Computed values

With DFT (LDA), we obtain for a plutonium monobismuthide(1 1 0) slab in No. 225 (slab thickness = 13.4 Å) (remark: not the ground state) a magnetization M of 2.56 Bohr magnetons per atom.
Calculations on HfTiNi$_{2}$Cu$_{2}$In$_{2}$ in No. 115 with optPBE-vdW yield a DOS within ~0.4 eV of E$_{F}$ of 0.492 states/eV per atom.